1. BaAu3Ge, film with its surfaces parallel to the (100) planes, ≈12-Å-thick layer with the outermost Au substituted by Ag, indices in the ordered crystal's lattice basis: DFT (PBEsol) mean distance to the nearest neighbour 2.685 Å, height between the outermost atoms 9.876 Å, distance from a replaced site to the nearest atom of the rest of the film 2.483 Å
2. MgCu2SiS2Se2 in Fmm2, point defect Ga(Si), 1/4 substitution: r2SCAN meta-GGA lattice constant a 7.757 Å, lattice constant b 7.857 Å, lattice constant c 10.70 Å, mean distance from the doped site to its 4 nearest neighbours 2.340 Å, change in volume per atom 1.022 %
3. silicon diphosphide (SiP2), point defect S(P) (site 2 of 4) in a sheet, 1/32 substitution: HSE06 hybrid DFT theoretical widest gap near the Fermi level 1.943 eV, theoretical gap between filled and empty levels 0.000 eV
4. AuAlS2 in P42/m, (101) surface, 8.3 Å film: mTASK ionization energy 6.5 eV
5. HfRh2Al5 in I4/mmm, neutral Al interstitial, 40-atom cell, from the pure elements: LAK (remark: doubtful: it includes the strain energy of another functional's geometry) defect formation energy 1.4 eV
6. Zn4Cd3InGa4 in I4mm: r2SCAN meta-GGA density 7.295 g/cm³, mean distance to the nearest neighbour 2.661 Å, lattice constant a 5.614 Å, lattice constant c 14.34 Å, mean distance from In to its 5 nearest neighbours 2.914 Å, mean distance from Cd to its 5 nearest neighbours 2.920 Å
7. Al2TeS in P4/mmm: HSEsol theoretical band gap 0.0 eV
8. Sr2Pd4ZnSi3 in P-4m2, Ga substituting for Si (5-fold site), 16.7% Ga: revTPSS density of states within about 0.4 eV of the Fermi level 0.510 states/eV per atom
9. SrNbNO2 in P4mm, point defect C(N), 1/8 substitution: HSE06 hybrid DFT (remark: doubtful: it includes the strain energy of another functional's geometry) substitution energy 4.3 eV
10. Ba2ScIrO6 in Fm-3m: HSE06 hybrid DFT largest spin moment on one atom 1.213 μB
11. V2CS in R-3m, point defect P(S), 1/7 substitution: HSE06 hybrid DFT density of states within about 0.4 eV of the Fermi level 0.459 states/eV per atom
12. Ba2IrO3 in Immm: r2SCAN meta-GGA energy of formation -2.1 eV/atom
13. TaNb2W3 (110) in P4/mmm, slab thickness = 9.1 Å: HSE03 work function 4.8 eV
14. Ti2TaAl3 in Cmmm, (010) surface, 11.9 Å film: optB88-vdW density of states within about 0.2 eV of the Fermi level 0.750 states/eV per atom
15. Tl2ZnSiTe4 in I-42m, (100) surface, 8.3 Å film: vdW-DF2 ionization energy 5.6 eV
16. Ba2Ga3Sn5 in C222, Al substituting for Sn (site 1 of 4), 1 in 15: r2SCAN meta-GGA density of states within about 0.4 eV of the Fermi level 0.393 states/eV per atom
17. Zr3Fe2Cu2P4 in P-3m1: vdW-DF-cx density of states within about 0.4 eV of the Fermi level 0.494 states/eV per atom
18. HfCrP (10-10) in P-62m, slab thickness = 5.7 Å: r2SCAN meta-GGA work function 3.9 eV
19. InGa3ScAlN6 in R3: LAK (remark: doubtful: it includes the strain energy of another functional's geometry) energy of mixing from InGa3Al2N6 and InGa3Sc2N6 in the R3 structure -0.684 meV/atom
20. FeCoNi3Pt3 in C2/m: DFT (PBEsol) volume 12 Å³/atom
21. Cd2Zn4STe2Se3 in Cm: HSE06 hybrid DFT energy of formation -0.7 eV/atom
22. PdAg3 (10-10) in P6_3/mmc, slab thickness = 9.8 Å: r2SCAN meta-GGA (remark: doubtful) density of states within about 0.2 eV of the Fermi level 0.325 states/eV per atom
23. W2P3 (100) in C2/m, slab thickness = 10.4 Å: vdW-DF (remark: doubtful: it includes the strain energy of another functional's geometry) surface energy 0.9 J/m2
24. Y3Au2Zn (110) in P4/mmm, slab thickness = 12.6 Å: HSE06 hybrid DFT density of states within about 0.2 eV of the Fermi level 0.592 states/eV per atom
25. ZnAg2SiS4 in Fmm2: mBJ median energy of the optical transitions 7.314 eV
26. WAl, film with its surfaces parallel to the (001) planes, thickness ~11 Å, Ni replacing the outermost Al atoms: DFT-LDA work function 4.5 eV
27. Ag2CuAl2 in R3m, (11-20) surface, 8.6 Å film: DFT (PBEsol) density of states within about 0.2 eV of the Fermi level 0.361 states/eV per atom
28. Ni6AlTe2 in Cm, neutral point defect V(Al), supercell of 36 atoms: N12 density of states within about 0.4 eV of the Fermi level 0.936 states/eV per atom
29. dibarium titanate (Ba2TiO4) in P2_1/c, point defect Br(O) (site 1 of 4), 1/16 substitution: GW (G0W0 from r2SCAN) theoretical widest gap near the Fermi level 3.186 eV, theoretical gap between filled and empty levels 2.057 eV
30. Li4SeO5 (001) in C2/c, slab thickness = 7.8 Å: DFT-LDA theoretical smallest direct gap 2.998 eV
31. Ir (iridium), Er on a lattice site, substituted fraction x = 1/27: HSE06 hybrid DFT density of states within about 0.4 eV of the Fermi level 0.702 states/eV per atom, spin polarisation near the Fermi level 1.93 %, largest spin moment on one atom 2.976 μB
32. CaAuZn2Ge in I4mm, neutral point defect V(Zn), 25-atom cell, μi = μi(pure element): HSE06 hybrid DFT (remark: doubtful: it includes the strain energy of another functional's geometry) defect formation energy 1.3 eV